First-principles data

cubic Y₂O₃ [Ia-3], Oᵢ–Oᵢ complex by HSE06 (remark: O_i–O_i(-4) is lower with its parts further apart; shallow levels aren't counted) => min. stable charge state -4 e
α-quartz SiO₂, As(Si)–V(Si) complex by HSE06 (remark: As_Si–v_Si(-5) can rearrange into a lower defect; the host may rearrange around As_Si–v_Si(-5); As_Si–v_Si(-5) may not be converged; shallow levels aren't counted) => min. stable charge state -5 e
monoclinic ZrO₂, Nb(Zr)–Fᵢ complex by HSE06 (remark: Nb_Zr–F_i can rearrange into a lower defect; shallow levels aren't counted) => min. stable charge state -2 e
α-quartz GeO₂ [P3₁21], point defect P(Ge) by HSE06 (remark: the host may rearrange around P_Ge(-1); shallow levels aren't counted) => min. stable charge state -1 e
monoclinic HfO₂ [P2₁/c], point defect In(Hf) by HSE06 (remark: shallow levels aren't counted) => min. stable charge state -1 e